formula	symmetry	system	method	remark	p-projected spin magnetization within the atom's PAW sphere [electrons]
Hf1 O2	Pca2_1	substitutional carbon on the oxygen site complexed with substitutional carbon on the oxygen site, charge +1, spin 1/2, on the O site with 4 Hf at a mean 2.18 Å and the O site with 4 Hf at a mean 2.18 Å, about C1 symmetry, nucleus: O with 3 Hf at 2.05 to 2.12 Å, 2.7 Å from the atom with the most spin	DFT-HSE06	the electron may be partly the host's own	0.016